First-principles data

| formula | symmetry | case | functional | ω at 50% κ_ph accumulation (100 nm grains) [cm⁻¹] | ω at 90% κ_ph accumulation (100 nm grains) [cm⁻¹] |
|---|---|---|---|---|---|
| LaTaN₃ | Cm, No. 8 | at 300 K | r2SCAN | 79 | 319 |
| BaCaCdSb₂ | Cmc2₁, No. 36 | at 600 K | r2SCAN+rVV10 | 40 | 105 |
| LaInS₃ | P2₁/m, No. 11 | at 600 K | r2SCAN+rVV10 | 47 | 138 |
| NiPdV₂O₈ | P3̄m1, No. 164 | at 300 K | r2SCAN+U | 96 | 291 |
| Ca3Mg2Cu2Sb4 | P-3m1 | at 600 K | r2SCAN+rVV10 | 59 | 113 |
| Lu₄Hf₃O₁₂ | P1̄, No. 2 | at 600 K | r2SCAN | 63 | 225 |
| Mg₂Co₃O₈ | P1̄, No. 2 | at 300 K | r2SCAN+U | 129 | 258 |
| CrPS4 | C2/m | at 300 K | r2SCAN+rVV10 | 69 | 204 |
| VCoSi | F4̄3m, No. 216 | at 300 K | r2SCAN | 189 | 295 |
| Ba₃AlHO₄ | Pnma, No. 62 | at 300 K | r2SCAN | 49 | 203 |
| MgAs₂ | I4₁22, No. 98 | at 300 K | r2SCAN | 58 | 153 |
| Tm(SeO₃)F | P2₁/c, No. 14 | at 300 K | r2SCAN | 57 | 224 |